Calculated properties

Na(110) on top of BaO-terminated BaZrO3(001) was studied in r²SCAN+rVV10 (remark: this method failed a lab check: a work of adhesion's change between two substrates), where its ideal work of separation equals 0.470 J m-2, its work of adhesion (lesser of the work of separation and twice the metal surface energy) equals 0.473 J m-2 and its contact angle equals 36.8 °.
PdIn on InP(110) was studied in DFT-r2SCAN, where its interface energy equals 0.796 J m-2.